Relaxed structures from a DFT study of Pt on C's site in C (Fd-3m)

They can include metastable forms and reference structures, such as a clean host or a free molecule. Learned potentials proposed many of the starting structures, and made any amorphous part.

A periodic cell (C215Pt, charge -1, net moment 1 μB), relaxed in HSE06:
216
Lattice="0 0 10.6793 0 -10.6793 0 10.6793 0 0" pbc="T T T"
C 1.961 -4.755 0.179
C 4.164 -6.801 0.285
C 0.444 -10.233 0.443
C 4.005 -10.234 0.444
C 7.569 -10.24 0.445
C 5.814 -8.479 0.445
C 9.339 -8.46 0.441
C 2.229 -8.446 0.447
C 0.423 -6.673 0.431
C 7.569 -6.677 0.443
C 5.805 -4.896 0.447
C 9.336 -4.891 0.438
C 0.401 -3.078 0.434
C 7.569 -3.107 0.444
C 2.223 -1.335 0.441
C 5.786 -1.334 0.447
C 9.335 -1.322 0.443
C 3.996 -3.126 0.453
C 6.689 -9.357 1.332
C 10.221 -9.357 1.335
C 3.115 -9.339 1.334
C 4.932 -7.584 1.316
C 8.455 -7.568 1.334
C 6.687 -5.785 1.339
C 10.223 -5.785 1.329
Pt 3.115 -5.624 1.334
C 1.272 -3.98 1.293
C 8.455 -4 1.334
C 3.115 -2.231 1.334
C 6.695 -2.204 1.34
C 10.214 -2.204 1.327
C 1.335 -0.444 1.333
C 4.895 -0.444 1.335
C 8.455 -0.44 1.334
C 1.299 -7.584 1.352
C 4.959 -3.98 1.375
C 2.225 -10.234 2.224
C 5.787 -10.233 2.225
C 9.341 -10.24 2.223
C 0.416 -8.479 2.222
C 7.571 -8.46 2.226
C 4.002 -8.446 2.22
C 5.808 -6.673 2.237
C 9.34 -6.677 2.225
C 0.425 -4.896 2.22
C 7.574 -4.891 2.229
C 2.235 -3.126 2.214
C 5.83 -3.078 2.233
C 9.341 -3.107 2.223
C 0.445 -1.334 2.221
C 4.008 -1.335 2.226
C 7.574 -1.322 2.225
C 2.066 -6.801 2.383
C 4.27 -4.755 2.488
C 1.331 -9.352 3.118
C 4.894 -9.338 3.112
C 8.456 -9.348 3.116
C 6.686 -7.567 3.118
C 10.222 -7.569 3.121
C 8.458 -5.784 3.118
C 6.702 -3.997 3.133
C 10.229 -4.003 3.112
C 1.34 -2.232 3.109
C 4.906 -2.211 3.125
C 8.459 -2.217 3.117
C 3.116 -0.444 3.114
C 6.678 -0.439 3.117
C 10.236 -0.446 3.114
C 3.097 -7.584 3.15
C 1.288 -5.8 3.161
C 4.991 -5.769 3.209
C 3.156 -3.98 3.178
C 0.445 -10.238 4.004
C 4.006 -10.233 4.005
C 7.566 -10.232 4.005
C 2.227 -8.479 4.033
C 5.787 -8.453 4.006
C 9.341 -8.458 4.007
C 0.408 -6.673 4.042
C 4.018 -6.673 4.026
C 7.576 -6.676 4.014
C 2.229 -4.896 4.024
C 9.342 -4.892 4.009
C 0.448 -3.117 4.001
C 4.015 -3.078 4.048
C 7.578 -3.107 4.012
C 2.228 -1.334 4.004
C 5.791 -1.326 4.009
C 9.348 -1.333 4.004
C 5.857 -4.9 4.076
C 3.114 -9.357 4.908
C 6.676 -9.344 4.895
C 10.235 -9.346 4.894
C 1.328 -7.569 4.906
C 4.899 -7.567 4.905
C 8.457 -7.568 4.898
C 3.12 -5.785 4.905
C 6.715 -5.782 4.933
C 10.216 -5.786 4.912
C 1.337 -4.003 4.899
C 4.915 -3.997 4.921
C 8.461 -4 4.9
C 3.122 -2.204 4.914
C 6.68 -2.22 4.898
C 10.237 -2.223 4.891
C 1.335 -0.446 4.892
C 4.898 -0.439 4.897
C 8.457 -0.443 4.894
C 2.226 -10.24 5.787
C 5.787 -10.232 5.785
C 9.345 -10.234 5.783
C 0.442 -8.458 5.787
C 4.008 -8.46 5.79
C 7.566 -8.455 5.784
C 2.224 -6.677 5.788
C 5.795 -6.676 5.795
C 9.337 -6.674 5.791
C 0.44 -4.892 5.786
C 4.011 -4.891 5.793
C 7.582 -4.894 5.801
C 2.226 -3.107 5.787
C 5.793 -3.107 5.796
C 9.347 -3.111 5.782
C 0.445 -1.333 5.78
C 4.006 -1.322 5.793
C 7.567 -1.331 5.786
C 1.333 -9.348 6.672
C 4.897 -9.348 6.675
C 8.455 -9.345 6.673
C 3.115 -7.568 6.674
C 6.679 -7.568 6.676
C 10.231 -7.568 6.671
C 1.331 -5.784 6.67
C 4.899 -5.784 6.677
C 8.455 -5.783 6.674
C 3.115 -4 6.673
C 6.681 -4 6.679
C 10.229 -4 6.668
C 1.332 -2.217 6.669
C 4.898 -2.217 6.678
C 8.455 -2.222 6.673
C 3.115 -0.44 6.673
C 6.676 -0.443 6.675
C 10.234 -0.443 6.672
C 9.327 -4.894 7.546
C 0.444 -10.232 7.562
C 4.004 -10.24 7.56
C 7.565 -10.234 7.564
C 2.223 -8.46 7.557
C 5.788 -8.458 7.56
C 9.344 -8.455 7.563
C 0.435 -6.676 7.552
C 4.006 -6.676 7.559
C 7.573 -6.674 7.556
C 2.22 -4.891 7.554
C 5.79 -4.892 7.561
C 0.438 -3.107 7.551
C 4.005 -3.107 7.56
C 7.563 -3.111 7.565
C 2.224 -1.322 7.554
C 5.785 -1.333 7.567
C 9.343 -1.331 7.561
C 3.117 -9.357 8.439
C 1.331 -7.567 8.442
C 4.902 -7.569 8.441
C 8.453 -7.568 8.449
C 3.11 -5.785 8.442
C 6.694 -5.786 8.435
C 10.195 -5.782 8.414
C 1.316 -3.997 8.426
C 4.894 -4.003 8.448
C 8.449 -4 8.447
C 3.109 -2.204 8.433
C 10.23 -2.22 8.449
C 6.675 -9.346 8.453
C 10.234 -9.344 8.452
C 6.672 -2.223 8.456
C 1.332 -0.439 8.45
C 4.895 -0.446 8.455
C 8.453 -0.443 8.453
C 2.224 -10.233 9.341
C 5.786 -10.238 9.343
C 9.344 -10.232 9.342
C 0.443 -8.453 9.341
C 4.004 -8.479 9.314
C 7.568 -8.458 9.34
C 2.212 -6.673 9.321
C 5.823 -6.673 9.306
C 9.334 -6.676 9.333
C 0.373 -4.9 9.271
C 4.002 -4.896 9.323
C 7.567 -4.892 9.338
C 2.216 -3.078 9.299
C 5.782 -3.117 9.346
C 9.332 -3.107 9.335
C 0.44 -1.326 9.338
C 4.002 -1.334 9.343
C 7.561 -1.333 9.343
C 1.24 -5.769 10.138
C 4.899 -9.351 10.229
C 1.337 -9.338 10.235
C 8.453 -9.348 10.231
C 3.133 -7.584 10.197
C 6.688 -7.569 10.226
C 10.223 -7.567 10.229
C 4.942 -5.8 10.186
C 8.452 -5.784 10.229
C 3.074 -3.98 10.169
C 6.681 -4.003 10.235
C 10.208 -3.997 10.214
C 1.324 -2.211 10.222
C 4.89 -2.232 10.238
C 8.45 -2.217 10.23
C 3.114 -0.444 10.233
C 6.674 -0.446 10.233
C 10.232 -0.439 10.23

A periodic cell (C215Pt, charge -2, net moment 2 μB), relaxed in HSE06:
216
Lattice="0 0 10.6793 0 -10.6793 0 10.6793 0 0" pbc="T T T"
C 1.969 -4.639 0.188
C 4.198 -6.868 0.292
C 0.442 -10.237 0.444
C 4.008 -10.239 0.443
C 7.575 -10.244 0.446
C 2.23 -8.463 0.448
C 5.83 -8.499 0.45
C 9.343 -8.459 0.444
C 0.44 -6.671 0.442
C 7.57 -6.678 0.443
C 5.793 -4.899 0.448
C 9.34 -4.892 0.441
C 0.392 -3.062 0.445
C 4.001 -3.11 0.442
C 7.567 -3.111 0.444
C 2.223 -1.331 0.441
C 5.789 -1.333 0.444
C 9.33 -1.321 0.445
C 3.118 -9.35 1.337
C 6.699 -9.369 1.332
C 10.217 -9.363 1.338
C 4.946 -7.616 1.316
C 8.457 -7.568 1.335
C 6.68 -5.788 1.337
C 10.234 -5.784 1.333
Pt 3.058 -5.727 1.276
C 8.454 -4.003 1.334
C 1.277 -3.947 1.3
C 3.114 -2.224 1.333
C 6.693 -2.208 1.338
C 10.204 -2.194 1.329
C 1.334 -0.445 1.334
C 4.898 -0.448 1.335
C 8.453 -0.443 1.334
C 1.304 -7.606 1.362
C 4.936 -3.974 1.362
C 2.225 -10.239 2.227
C 5.792 -10.241 2.226
C 9.337 -10.243 2.224
C 0.412 -8.492 2.225
C 4.009 -8.467 2.228
C 7.571 -8.461 2.226
C 5.797 -6.679 2.228
C 9.345 -6.677 2.226
C 0.44 -4.893 2.22
C 7.57 -4.895 2.227
C 2.224 -3.11 2.22
C 5.822 -3.082 2.225
C 9.34 -3.109 2.223
C 0.439 -1.33 2.224
C 4.007 -1.335 2.226
C 7.573 -1.328 2.224
C 2.074 -6.867 2.416
C 4.198 -4.743 2.416
C 1.331 -9.361 3.124
C 4.897 -9.351 3.115
C 8.455 -9.349 3.117
C 6.681 -7.567 3.115
C 10.224 -7.573 3.121
C 8.457 -5.786 3.116
C 6.691 -4.001 3.124
C 10.233 -4.007 3.112
C 1.337 -2.223 3.111
C 4.903 -2.214 3.121
C 8.456 -2.223 3.116
C 3.116 -0.448 3.116
C 6.679 -0.446 3.117
C 10.232 -0.447 3.116
C 3.097 -7.615 3.164
C 1.304 -5.813 3.154
C 4.946 -5.767 3.164
C 3.144 -3.974 3.154
C 0.443 -10.242 4.008
C 4.007 -10.241 4.01
C 7.566 -10.235 4.006
C 2.231 -8.499 4.048
C 5.787 -8.456 4.005
C 9.341 -8.459 4.008
C 0.412 -6.676 4.041
C 4.009 -6.679 4.015
C 7.571 -6.677 4.01
C 2.23 -4.899 4.011
C 5.83 -4.901 4.048
C 9.343 -4.895 4.008
C 0.447 -3.117 4.001
C 4.006 -3.082 4.041
C 7.572 -3.112 4.008
C 2.225 -1.333 4.008
C 5.79 -1.331 4.008
C 9.346 -1.336 4.004
C 3.114 -9.369 4.918
C 6.676 -9.346 4.895
C 10.234 -9.347 4.896
C 1.331 -7.575 4.91
C 4.897 -7.567 4.9
C 8.455 -7.568 4.898
C 3.118 -5.788 4.899
C 6.699 -5.783 4.918
C 10.217 -5.789 4.912
C 1.338 -4.007 4.894
C 4.905 -4.001 4.91
C 8.457 -4.004 4.897
C 3.119 -2.208 4.912
C 6.678 -2.225 4.896
C 10.236 -2.226 4.892
C 1.334 -0.448 4.897
C 4.898 -0.446 4.898
C 8.456 -0.446 4.895
C 2.227 -10.244 5.793
C 5.787 -10.235 5.784
C 9.345 -10.236 5.785
C 0.443 -8.459 5.79
C 4.007 -8.461 5.79
C 7.566 -8.457 5.784
C 2.225 -6.678 5.788
C 5.792 -6.677 5.79
C 9.337 -6.675 5.792
C 0.442 -4.895 5.786
C 4.008 -4.895 5.788
C 7.575 -4.897 5.793
C 2.225 -3.111 5.785
C 5.79 -3.112 5.79
C 9.345 -3.114 5.781
C 0.445 -1.336 5.781
C 4.005 -1.328 5.792
C 7.566 -1.335 5.785
C 1.334 -9.348 6.676
C 4.898 -9.349 6.674
C 8.456 -9.346 6.674
C 3.116 -7.568 6.676
C 6.679 -7.568 6.674
C 10.233 -7.567 6.675
C 1.334 -5.785 6.673
C 4.898 -5.786 6.676
C 8.453 -5.785 6.672
C 3.116 -4.003 6.673
C 6.678 -4.004 6.676
C 10.23 -4.003 6.668
C 1.333 -2.221 6.668
C 4.898 -2.223 6.675
C 8.455 -2.225 6.673
C 3.115 -0.443 6.672
C 6.676 -0.446 6.674
C 10.234 -0.445 6.673
C 9.33 -4.896 7.549
C 2.226 -1.321 7.549
C 0.445 -10.233 7.564
C 4.005 -10.243 7.556
C 7.566 -10.236 7.563
C 2.225 -8.459 7.561
C 5.79 -8.459 7.56
C 9.346 -8.455 7.565
C 0.439 -6.675 7.559
C 4.007 -6.677 7.563
C 7.573 -6.675 7.556
C 2.223 -4.892 7.559
C 5.789 -4.895 7.561
C 0.44 -3.11 7.553
C 4.005 -3.109 7.559
C 7.563 -3.114 7.564
C 5.786 -1.336 7.565
C 9.344 -1.334 7.562
C 3.119 -9.363 8.436
C 4.903 -7.573 8.443
C 6.694 -5.789 8.436
C 10.204 -5.78 8.422
C 1.325 -3.994 8.432
C 8.45 -4.003 8.449
C 3.111 -2.194 8.423
C 1.333 -0.44 8.449
C 6.678 -9.347 8.453
C 10.236 -9.343 8.454
C 1.337 -7.563 8.452
C 8.456 -7.567 8.451
C 3.114 -5.784 8.452
C 4.893 -4.007 8.452
C 6.673 -2.226 8.454
C 10.232 -2.222 8.45
C 4.898 -0.447 8.451
C 8.455 -0.445 8.453
C 2.225 -10.237 9.339
C 5.79 -10.242 9.341
C 9.345 -10.233 9.342
C 0.447 -8.452 9.345
C 4.006 -8.492 9.31
C 7.572 -8.459 9.341
C 2.224 -6.671 9.339
C 5.822 -6.676 9.31
C 9.34 -6.675 9.337
C 0.392 -4.897 9.29
C 4.001 -4.893 9.339
C 7.567 -4.895 9.339
C 2.227 -3.062 9.29
C 5.782 -3.117 9.345
C 9.335 -3.11 9.338
C 0.44 -1.325 9.338
C 4.005 -1.33 9.337
C 7.563 -1.336 9.342
C 4.905 -9.361 10.229
C 1.338 -9.345 10.236
C 8.457 -9.348 10.232
C 3.144 -7.605 10.202
C 6.691 -7.575 10.229
C 10.233 -7.563 10.235
C 1.277 -5.751 10.175
C 4.936 -5.814 10.202
C 8.454 -5.785 10.232
C 6.676 -4.007 10.236
C 10.213 -3.994 10.223
C 3.081 -3.947 10.175
C 1.325 -2.204 10.223
C 4.893 -2.223 10.235
C 8.45 -2.221 10.231
C 3.116 -0.445 10.232
C 6.678 -0.448 10.232
C 10.23 -0.44 10.231
